1. Ta2W3 [P4/mmm, #123]: GGA-PBEsol volume 16 Å³ per atom
2. CuTiGe(0 1 0) surface [Pnma, #62], thickness t = 5.7 Å: HSE (remark: doubtful: it includes the strain energy of another functional's geometry) surface energy 1.9 J/m²